Compound; Space group; Method; Mean distance from the Ni site to its 5 nearest neighbours [Å]
YbNi2O4; #12; r2SCAN meta-GGA; 1.906